Computed values

* amorphous In-Ga-Zn oxide (In:Ga:Zn = 4:1:1), In atom (bonded to 4 O; to 5 O without the defect; 3.38 Å from the defect) at an O vacancy (charge +2; the missing O was bonded to 4 In; nearest metals In at 2.2 Å, In at 2.2 Å, In at 2.7 Å, In at 3.4 Å and In at 3.7 Å): LAK on r2SCAN geometries (remark: such values missed their lab check, which had only other elements; a learned potential made the glass; includes a lasting rearrangement of the glass; the sign means little, as η is near 1) quadrupole coupling C_Q of ¹¹⁵In -235 MHz
* amorphous InGaZnO4, In atom (bonded to 6 O; 3.87 Å from the defect) at interstitial H (charge -1; as H on metal; nearest metals Zn at 1.6 Å, In at 2.1 Å, Zn at 2.8 Å, In at 3.0 Å and Ga at 3.3 Å): HSE06 on r2SCAN geometries (remark: such values missed their lab check, which had only other elements; a learned potential made the glass; usually not the lowest form at this charge) quadrupole coupling C_Q of ¹¹⁵In 302 MHz